perturbation theory (r2SCAN) run on α-Zn3V2O8 finished: electronic permittivity, as AMSET was given it = 4.6